Calculated properties

Within r2SCAN, the 13 O atoms (those within 4 Å of the defect) at interstitial H (charge -1; as H on metal; nearest metals Zn at 1.7 Å, In at 1.9 Å, Ga at 2.9 Å, In at 3.1 Å and Ga at 3.5 Å) in InGaZnO4 quenched into the amorphous state at 270 K ps⁻¹ (remark: not checked against measurements; a learned potential made the glass; usually not the lowest form at this charge; includes a lasting rearrangement of the glass; without the cell's charged background, about 0.2 eV higher per unit of positive charge) is found to have an average O 1s XPS binding-energy shift (initial-state approximation, referenced to the same atoms without the defect) of -0.10 eV.